Calculated properties

rev-vdW-DF2 run on elementary step CH3N(CH3)CH2C(CH3)(O)O* + * → CH3N(CH3)CH2C(CH3)O* + O* on Cu(111) finished: C-O separation at the saddle point for the dissociating bond = 1.98 angstrom, magnitude of the TS imaginary frequency with the slab atoms held fixed = 222 1/cm, transition-state net Bader charge of the adsorbate = -1.04 e, ZPVE correction to the forward barrier height = -0.04 eV
rev-vdW-DF2 run on the reaction HCOOH* → HCO* + OH* on Mo(110) precovered with 7.1 F per nm², 1.12 nm² cell (remark: the barrier may be too high, as the path starts above the reactants' lowest state; the layer rearranges into a higher form than its reference, and a lower one may exist) finished: C-O separation at the saddle point for the dissociating bond = 1.88 angstrom, magnitude of the TS imaginary frequency with the slab atoms held fixed = 287 1/cm, transition-state net Bader charge of the adsorbate = -0.87 e, ZPVE correction to the forward barrier height = -0.07 eV
rev-vdW-DF2 run on COOH* → CO* + OH* on Ir(211) finished: C-O separation at the saddle point for the dissociating bond = 1.62 angstrom, magnitude of the TS imaginary frequency with the slab atoms held fixed = 239 1/cm, transition-state net Bader charge of the adsorbate = -0.36 e, ZPVE correction to the forward barrier height = -0.07 eV
rev-vdW-DF2 run on CO* → C* + O* on CO-precovered Ru(0001) (9.8 CO/nm²), cell cross-section 1.02 nm^2 finished: C-O separation at the saddle point for the dissociating bond = 1.80 angstrom, magnitude of the TS imaginary frequency with the slab atoms held fixed = 486 1/cm, transition-state net Bader charge of the adsorbate = -1.00 e, ZPVE correction to the forward barrier height = -0.06 eV
rev-vdW-DF2 run on CH3OH* → CH3* + OH* on Rh(111) finished: C-O separation at the saddle point for the dissociating bond = 1.94 angstrom, magnitude of the TS imaginary frequency with the slab atoms held fixed = 564 1/cm, transition-state net Bader charge of the adsorbate = -0.13 e, ZPVE correction to the forward barrier height = -0.13 eV